DFT results

With r2SCAN+rVV10, we obtain for rhombohedral nickel phosphorus triselenide (R-3, No. 148) an atomic volume of 21.4 Å3/atom. Calculations on orthorhombic K2NiMnS4 (Fddd, No. 70) with r2SCAN yield an atomic volume of 24.4 Å3/atom.